Within DFT (r2SCAN), the (100) surface of NbW2Mo8 (space group C2/m) is found to have an E$_{vac}$ − E$_{F}$ of 3.6 eV.

The (100) surface plane of SrNb$_{8}$O$_{14}$ (space group Pbam) was studied in DFT (r2SCAN), where its E$_{vac}$ − E$_{F}$ equals 5.2 eV.

Within DFT (r2SCAN), the (100) surface plane of Zr$_{3}$Al$_{2}$O (space group P4$_{1}$32) is found to have an E$_{vac}$ − E$_{F}$ of 3.5 eV.

The (0001) surface plane of Mn$_{3}$CrSe$_{6}$ (space group R$\bar{3}$) was studied in DFT (r2SCAN), where its E$_{vac}$ − E$_{F}$ equals 5.9 eV.